Calculated properties

Calculations on the Va_Se[0] defect in a sheet of tantalum diselenide (36-atom supercell) with PBE yield a height between the outermost atoms of 3.691 Å, a mean outward shift of the defect site's first shell of neighbours of 0.461 Å and a largest shift of a host atom of 0.493 Å.
Calculations on a neutral S vacancy in a sheet of PtS2 (under +2% of biaxial strain in its plane, 36-atom cell) with PBEsol yield a height between the outermost atoms of 2.355 Å, a mean outward shift of the defect site's first shell of neighbours of -0.013 Å and a largest shift of a host atom of 0.049 Å.
With PBEsol, we obtain for a (11-20)-oriented slab of PdAu intermetallic (approx. thickness 8 Å, Cu instead of the outermost Au) (remark: doubtful) a height between the outermost atoms of 6.588 Å and a distance from a replaced site to the nearest atom of the rest of the film of 2.543 Å.
With PBE, we obtain for the Va_Hf[0] defect in a sheet of hafnium zirconium platinum sulfide (HfZrPtS6) (36-atom supercell) a height between the outermost atoms of 2.969 Å, a mean outward shift of the defect site's first shell of neighbours of -0.112 Å and a largest shift of a host atom of 0.244 Å.
Calculations on the Va_O[0] defect in a sheet of chromium(III) oxychloride (24-atom supercell) with LDA yield a height between the outermost atoms of 5.007 Å, a mean outward shift of the defect site's first shell of neighbours of -0.013 Å and a largest shift of a host atom of 0.081 Å.
Calculations on a 2D sheet of ordered ZrSTe0.625Se0.375 with PBEsol (remark: doubtful: the k-mesh, or the interpolation on it, may be too coarse) yield a height between the outermost atoms of 3.353 Å, a lattice constant a of 12.86 Å and a lattice constant b of 14.76 Å.
With PBEsol, we obtain for the Te_Se[0] defect in a sheet of Sb2SeTe2 (35-atom supercell) a height between the outermost atoms of 7.498 Å, a mean outward shift of the defect site's first shell of neighbours of 0.035 Å and a largest shift of a host atom of 0.051 Å.
With PBE, we obtain for the C_N defect in a sheet of boron nitride (x_C = 25%) a height between the outermost atoms of 0.000 Å, a mean distance from the doped site to its 3 nearest neighbours of 1.514 Å and a change in area per atom of 4.006 %.